Compound	Symmetry	System	Method	Remark	Result	experiment
6H-zinc sulphide	P6_3mc	(10-10) face, 10.8 Å thick layer	DFT-PBEsol	-	valence band maximum below the vacuum level 5.1 eV	ZnS (phase not stated): ionisation energy = 7.5 eV (photothreshold)
trigonal SiC2 (silicon dicarbide)	P-3m1	(11-20) face, 8.7 Å thick layer	DFT-PBEsol	-	average nearest-neighbor distance 1.606 Å; film thickness measured between the outermost atomic centers 7.508 Å; smallest interatomic separation 1.398 Å	-
triclinic BrCl3Ti	P1	-	PBE+D3(BJ)	-	enthalpy of formation -1.6 eV/atom	-
tetragonal CNTi2	P4/mmm	(110) face, 4.3 Å thick layer	DFT-PBE	-	WF 3.1 eV	-
L12 Ni3Pt	Pm-3m	(111) face, 6.3 Å thick layer	DFT-PBE	-	WF 5.1 eV	-
Ge2BiSbTe2Se3	Cm	-	PET-MAD-S 1.6 (machine-learned potential)	-	enthalpy of formation -0.2 eV/atom	-
rhombohedral Al2InO6Sc	R3	neutral In vacancy (V(In)), vs. pure elements, 40 atoms/cell	DFT-PBE	doubtful: it includes the strain energy of another functional's geometry	formation energy 6.8 eV	-
Hf2ZrTiS8	P2/m	-	B3LYP	doubtful: it includes the strain energy of another functional's geometry	enthalpy of mixing ΔH_mix from the P-3m1 end members HfZrS4 and HfTiS4 2.378 meV per atom	-
tetragonal ordered Ga0.2Al0.8P	I-4	-	PET-OMat-S (machine-learned potential)	without LO-TO splitting	ω_max(Γ) 428 cm⁻¹	-
CrMn2O6	-	nanosheet	DFT-PBE	-	valence band maximum below the vacuum level 7.2 eV	-
SrCd2PSb	P3m1	(11-20) surface, 9.0 Å film	DFT-PBEsol	-	specific surface energy 0.6 J/m²	-
Hg3Zn2SeTe4	R3m	(11-20) surface, 4.4 Å film	DFT (LDA)	doubtful: it includes the strain energy of another functional's geometry	specific surface energy 0.2 J/m²	-
monoclinic GaCl3 (gallium(III) chloride)	C2/m	-	PBE+D3(BJ)	-	static relative permittivity 8	-
orthorhombic ordered Be3Zn0.5Cd0.5O4	Imm2	-	DFT-PBEsol	-	mh* (harmonic average over directions) 1.312 m₀; enthalpy of mixing ΔH_mix from the Amm2 end members Be3ZnO4 and Be3CdO4 15.20 meV per atom	-
orthorhombic ordered W0.75Mo0.25Se2	Pmm2	neutral Se vacancy (V(Se)) (site 1 of 4), supercell of 24 atoms	HSE06@PBE	-	theoretical widest DOS gap near the Fermi level EF 1.079 eV; theoretical highest occupied to lowest unoccupied eigenvalue gap 1.079 eV	-
hexagonal AsBiNi2	P-6m2	-	DFT-PBE	-	volume per atom 18 A^3/atom	-
monoclinic Mo2Ni2W	C2/m	-	DFT-PBE	-	mean density of states in a window of roughly ±0.2 eV centred on EF 0.683 states/eV per atom	-
L12 MnPt3	Pm-3m	(111) face, 6.8 Å thick layer	DFT-r2SCAN	-	WF 5.2 eV	-
Sr2GaSbO6	I4/m	neutral Sb vacancy, 40-atom cell	RPBE	-	total spin magnetic moment of the cell 5.002 μ_B; highest spin magnetic moment among all atomic sites 0.553 μ_B	-
trigonal Ga6N5P	P31m	-	DFT-PBE	-	volume per atom 13 A^3/atom	-
rhombohedral BiMnSbTe4	R3m	-	SCAN	-	magnetization M 0.7 μB/atom	-
tetragonal CoO2Zn	P-4m2	neutral Co-on-Zn antisite defect (Co(Zn)), vs. pure elements, 32 atoms/cell	DFT-PBEsol	-	formation energy 1.4 eV	-
orthorhombic As2Br6In3Y	Fmmm	-	MACE-MPA-0 (machine-learned potential)	doubtful: the cell and its end members may not have kept one structure	enthalpy of mixing ΔH_mix from the P4/mmm end members Y2AsBr3 and In2AsBr3 -7.729 meV per atom	-
orthorhombic BCoNi	Ima2	(010) face, 4.9 Å thick layer	DFT-PBE	-	magnetization M 0.3 μB/atom	-
hexagonal ordered HgS0.5Se0.5	P6_3mc	-	DFT-PBE	-	wavenumber of the lowest-lying optical phonon at the Brillouin zone centre (negative if imaginary) 19.40 cm⁻¹	-
trigonal ordered Cd0.25Zn0.75O	P3m1	(11-20) face, 8.2 Å thick layer	PBE+D3	doubtful: it includes the strain energy of another functional's geometry	specific surface energy 1.0 J/m²	-
orthorhombic FeB2 (iron diboride)	Pnma	-	WC	doubtful: it includes the strain energy of another functional's geometry	enthalpy of formation -0.4 eV/atom	-
monoclinic Co4Fe3Ni5	Pm	-	DFT-PBEsol	-	mean density of states in a window of roughly ±0.4 eV centred on EF 0.892 states/eV per atom; spin polarization near EF -43.23 %; highest spin magnetic moment among all atomic sites 2.667 μ_B	-
ZrTiN	Pmn21	-	PET-OMat-S (machine-learned potential)	-	GH 106.5 GPa; VRH Young's modulus 266.5 GPa	-
orthorhombic ordered In0.2Al0.8Sb	Imm2	-	PET-OMat-S (machine-learned potential)	-	enthalpy of formation -0.1 eV/atom	-
2H-MoTe2	P63/mmc	sheet, 2 layers	DFT (LDA)	doubtful	mh* (harmonic average over directions) 7.425 m₀	-
orthorhombic TlZn3	Immm	-	DFT-PBEsol	-	mean density of states in a window of roughly ±0.4 eV centred on EF 0.334 states/eV per atom; maximum phonon frequency at Γ (simulation cell) 174.1 cm⁻¹	-